First-principles data

ZnSO4·H2O [C2/c] | r2SCAN | density ρ: 3.37 g/cm³ | energy relative to competing phases: -26 meV atom⁻¹ | E_coh per atom: 4.02 eV per atom [lab value: density = 3.2 g/cm³ (298 K)]
Ti6Ga2O [Fm-3m] | r2SCAN | density ρ: 5.55 g/cm³ | energy relative to competing phases: 27 meV atom⁻¹ | E_coh per atom: 5.02 eV per atom